DFT results

Compound; System; Method; Remark; ΔE_seg (bulk Ru substitutional reference, negative = exothermic segregation) [eV]
hcp Ru (10-13)[1-210] symmetric tilt grain boundary containing Zn; substitutional at the most open Ru site, one solute per 0.67 nm²; r²SCAN; this method missed its lab check; -0.43